First-principles data

| Crystal | Symmetry | System | Theory | Result |
|---|---|---|---|---|
| Co1 W5 | Cmmm, #65 | -0.75% uniaxial strain along [100] | DFT (PBEsol) | density of states within about 0.2 eV of the Fermi level 0.853 states/eV per atom; spin polarisation near the Fermi level -31.94 %; largest spin moment on one atom 1.246 μB; energy relative to the unstrained cell 0.857 meV/atom; uniaxial stress, positive in tension -2.442 GPa |
| Co2Ag2Cu | I4mm | - | AM05 | density of states within about 0.2 eV of the Fermi level 0.606 states/eV per atom; spin polarisation near the Fermi level -52.70 %; largest spin moment on one atom 1.649 μB |
| Co1 Mo1 Nb2 | P4/mmm, #123 | - | TPSS | density of states within about 0.2 eV of the Fermi level 0.664 states/eV per atom; mean Fermi velocity 3.503 10⁵ m/s; spin polarisation near the Fermi level 42.29 %; largest spin moment on one atom 1.269 μB |
| Ge2 Se6 Te1 | C2/m, #12 | +1.6% biaxial strain in the (010) plane, other dimensions held | rev-vdW-DF2 | density of states within about 0.2 eV of the Fermi level 0.225 states/eV per atom; energy relative to the unstrained cell 2.538 meV/atom; mean in-plane stress, positive in tension 1.089 GPa |
| FeB2 | Pmmn | - | DFT (PBEsol) | density of states within about 0.2 eV of the Fermi level 0.292 states/eV per atom |
| Sr2CaNbO6 | C2/m | - | r2SCAN meta-GGA | density of states within about 0.2 eV of the Fermi level 1.098 states/eV per atom |
| ThCr2Si2-type BaPd2As2 | I4/mmm | at 1.5 GPa | DFT (PBEsol) | density of states within about 0.2 eV of the Fermi level 0.430 states/eV per atom |
| Al2 Hf6 Pt1 | P6̄2m, #189 | +1.6% uniaxial strain along [1-100], other dimensions held | DFT (PBEsol) | density of states within about 0.2 eV of the Fermi level 0.869 states/eV per atom; energy relative to the unstrained cell 3.236 meV/atom; uniaxial stress, positive in tension 3.378 GPa |